{"formula": "Ga4P3N", "sg": "P63mc, No. 186", "xc": "PET-MAD-S 1.6 (machine-learned potential)", "energy relative to the composition-weighted average of GaN and GaP in their P63mc forms [meV/atom]": 119.0}